HSE06 predicts that orthorhombic Y<sub>2</sub>ScIrAl<sub>3</sub>Sn<sub>2</sub> [Amm2, no. 38] has a mean atomic volume of 21 Å³ per atom.